[r2SCAN meta-GGA] Ca2MgGa6 (P-3m1): abs(CQ) for Mg = 1.39 MHz, highest nuclear quadrupole resonance frequency of magnesium = 0.416 MHz, Vzz at the Ga nucleus = -4.39 ×10²¹ V/m², Ga quadrupolar asymmetry parameter ηQ = 0.60, abs(CQ) for Ga = 18.1 MHz, highest nuclear quadrupole resonance frequency of gallium = 9.59 MHz
[r2SCAN meta-GGA] AuSb₂As (R-3m, rhombohedral): abs(CQ) for As = 4.61 MHz, highest nuclear quadrupole resonance frequency of arsenic = 2.30 MHz
[r2SCAN+rVV10] NaInGe2Cl8 (P-1): abs(CQ) for In = 196 MHz, highest nuclear quadrupole resonance frequency of indium = 32.4 MHz, Vzz at the Ge nucleus = -11.6 ×10²¹ V/m², Ge quadrupolar asymmetry parameter ηQ = 0.21, abs(CQ) for Ge = 55.2 MHz, highest nuclear quadrupole resonance frequency of germanium = 9.16 MHz
[r2SCAN+rVV10] Rb₂PdI₂Cl₂ (Pmm2, orthorhombic): abs(CQ) for Cl = 28.7 MHz, highest nuclear quadrupole resonance frequency of chlorine = 14.4 MHz
[r2SCAN meta-GGA] CaLaPd₄Al₂ (P-6m2, hexagonal): abs(CQ) for La = 63.4 MHz, highest nuclear quadrupole resonance frequency of lanthanum = 13.6 MHz, Vzz at the Al nucleus = 3.49 ×10²¹ V/m², Al quadrupolar asymmetry parameter ηQ = 0.00, abs(CQ) for Al = 12.4 MHz, highest nuclear quadrupole resonance frequency of aluminum = 3.71 MHz
[r2SCAN+U] Sr₂HfVO₆ (C2/m, monoclinic): abs(CQ) for Hf = 704 MHz, highest nuclear quadrupole resonance frequency of hafnium = 150 MHz, Vzz at the V nucleus = 5.89 ×10²¹ V/m², V quadrupolar asymmetry parameter ηQ = 0.16, abs(CQ) for V = 7.41 MHz, highest nuclear quadrupole resonance frequency of vanadium = 1.58 MHz
[r2SCAN+rVV10] RbLiBeI4 (P21/m): abs(CQ) for Li = 0.082 MHz, highest nuclear quadrupole resonance frequency of lithium = 0.042 MHz, Vzz at the Be nucleus = 0.142 ×10²¹ V/m², Be quadrupolar asymmetry parameter ηQ = 0.29, abs(CQ) for Be = 0.182 MHz, highest nuclear quadrupole resonance frequency of beryllium = 0.092 MHz
[r2SCAN meta-GGA] Mg₂TiIn₄ (I4/mmm, tetragonal): abs(CQ) for Ti = 2.33 MHz, highest nuclear quadrupole resonance frequency of titanium = 0.500 MHz, Vzz at the In nucleus = -14.0 ×10²¹ V/m², In quadrupolar asymmetry parameter ηQ = 0.74, abs(CQ) for In = 261 MHz, highest nuclear quadrupole resonance frequency of indium = 41.5 MHz
[r2SCAN+rVV10] C₄H₁₄Br₂N₂ (P2₁/c, monoclinic): abs(CQ) for Br = 25.7 MHz, highest nuclear quadrupole resonance frequency of bromine = 14.1 MHz
[r2SCAN meta-GGA] Hf2InB2 (Cmmm): abs(CQ) for In = 85.6 MHz, highest nuclear quadrupole resonance frequency of indium = 13.9 MHz, Vzz at the B nucleus = 0.56 ×10²¹ V/m², B quadrupolar asymmetry parameter ηQ = 0.25, abs(CQ) for B = 0.554 MHz, highest nuclear quadrupole resonance frequency of boron = 0.280 MHz
[r2SCAN meta-GGA] ordered Ba₀.₅Sr₀.₅AuP (P-3m1, trigonal): abs(CQ) for Sr = 7.92 MHz, highest nuclear quadrupole resonance frequency of strontium = 1.32 MHz, Vzz at the P nucleus = -6.92 ×10²¹ V/m², P quadrupolar asymmetry parameter ηQ = 0.00
[r2SCAN meta-GGA] MnCoAlB₂ (Amm2, orthorhombic): abs(CQ) for Co = 21.0 MHz, highest nuclear quadrupole resonance frequency of cobalt = 4.43 MHz, Vzz at the Al nucleus = -1.19 ×10²¹ V/m², Al quadrupolar asymmetry parameter ηQ = 0.02, abs(CQ) for Al = 4.21 MHz, highest nuclear quadrupole resonance frequency of aluminum = 1.26 MHz
[r2SCAN meta-GGA] CaAu₂GaGe (P4/nmm, tetragonal): abs(CQ) for Ga = 7.96 MHz, highest nuclear quadrupole resonance frequency of gallium = 3.98 MHz, Vzz at the Ge nucleus = 1.04 ×10²¹ V/m², Ge quadrupolar asymmetry parameter ηQ = 0.00, abs(CQ) for Ge = 4.91 MHz, highest nuclear quadrupole resonance frequency of germanium = 0.819 MHz
[r2SCAN+rVV10] SrCa2GaN (P4/mmm): abs(CQ) for Ca = 10.2 MHz, highest nuclear quadrupole resonance frequency of calcium = 2.19 MHz, Vzz at the Ga nucleus = -6.48 ×10²¹ V/m², Ga quadrupolar asymmetry parameter ηQ = 0.89, abs(CQ) for Ga = 26.8 MHz, highest nuclear quadrupole resonance frequency of gallium = 15.0 MHz
[r2SCAN+rVV10] Ca₃Cu₂Ge₂P₄ (P-3m1, trigonal): abs(CQ) for Ge = 19.1 MHz, highest nuclear quadrupole resonance frequency of germanium = 3.18 MHz
[r2SCAN meta-GGA] Zr3TiAs2 (Immm): abs(CQ) for As = 8.14 MHz, highest nuclear quadrupole resonance frequency of arsenic = 4.09 MHz
[r2SCAN meta-GGA] Sc₂Ga₂Te (R-3m, rhombohedral): abs(CQ) for Ga = 2.83 MHz, highest nuclear quadrupole resonance frequency of gallium = 1.42 MHz, Vzz at the Te nucleus = 2.28 ×10²¹ V/m², Te quadrupolar asymmetry parameter ηQ = 0.00
[r2SCAN+U] CaCuPdF₆ (P4₂nm, tetragonal): abs(CQ) for Cu = 157 MHz, highest nuclear quadrupole resonance frequency of copper = 79.3 MHz
[r2SCAN meta-GGA] Sc₂Pd₂Zn (Immm, orthorhombic): abs(CQ) for Pd = 230 MHz, highest nuclear quadrupole resonance frequency of palladium = 67.2 MHz, Vzz at the Zn nucleus = 8.37 ×10²¹ V/m², Zn quadrupolar asymmetry parameter ηQ = 0.67, abs(CQ) for Zn = 24.7 MHz, highest nuclear quadrupole resonance frequency of zinc = 6.90 MHz
[r2SCAN meta-GGA] K₃Mg₂SbO₆ (C2/m, monoclinic): abs(CQ) for Sb = 48.8 MHz, highest nuclear quadrupole resonance frequency of antimony = 14.6 MHz
[r2SCAN+rVV10] Ba₂MnScTe₅ (Cmc2₁, orthorhombic): abs(CQ) for Sc = 5.91 MHz, highest nuclear quadrupole resonance frequency of scandium = 1.15 MHz
[r2SCAN meta-GGA] BaSr₂Ga (Cmcm, orthorhombic): abs(CQ) for Sr = 23.4 MHz, highest nuclear quadrupole resonance frequency of strontium = 3.80 MHz, Vzz at the Ga nucleus = -3.56 ×10²¹ V/m², Ga quadrupolar asymmetry parameter ηQ = 0.98, abs(CQ) for Ga = 14.7 MHz, highest nuclear quadrupole resonance frequency of gallium = 8.46 MHz
[r2SCAN meta-GGA] Hf₂InC MAX phase: abs(CQ) for In = 487 MHz, highest nuclear quadrupole resonance frequency of indium = 81.1 MHz, Vzz at the C nucleus = 0.23 ×10²¹ V/m², C quadrupolar asymmetry parameter ηQ = 0.00
[r2SCAN meta-GGA] HoNiGa₂ (Cmcm, orthorhombic): abs(CQ) for Ga = 26.3 MHz, highest nuclear quadrupole resonance frequency of gallium = 13.2 MHz